formula; space group; case; method; remark; Voronoi spin population of the atom [electrons]
ferroelectric orthorhombic HfO2; -; Sc dopant on a Hf site (Sc_Hf), charge +1, spin 1, about C1 symmetry, nucleus: Sc with 7 O at 2.08 to 2.28 Å, part of the defect, 2.15 Å from the atom with the most spin; r²SCAN on HSE06 geometries; "a lower, rearranged state exists; the electron may be partly the host's own"; -0.020
4H-SiC; P63mc; Ga on Si's site next to interstitial H, 4H polytype, charge -1, spin 1/2, on the quasi-cubic site of Si, about Cs symmetry, nucleus: Si with 4 C at 1.88 to 1.89 Å, 3.97 Å from the atom with the most spin; PBEsol on HSE06 geometries; this charge is never the stable one; 0.017